Computed values

Fe$_4$CoPd$_2$Ni [P4mm, tetragonal], (110) surface plane, 5.6 Å film / PBEsol / near-Fermi-level density of states (DOS, window half-width ≈ 0.2 eV): 0.822 states/eV per atom / spin polarization P close to the Fermi level: -67.14 % / largest atomic spin magnetic moment: 3.180 μB
Au$_2$Sn [I4/mmm, tetragonal], (101) surface plane, 10.2 Å film / r2SCAN+SOC / near-Fermi-level density of states (DOS, window half-width ≈ 0.2 eV): 0.343 states/eV per atom
Nb$_2$WMo$_8$ [C2/m, monoclinic], (001) surface plane, 20.4 Å film / PBEsol / specific surface energy: 3.44 J m⁻²
PtTiNb2S8 [P3m1], W substituting for Nb (site 2 of 2), 1 in 8 / GFN1-xTB (tight binding) / near-Fermi-level density of states (DOS, window half-width ≈ 0.4 eV): 0.877 states/eV per atom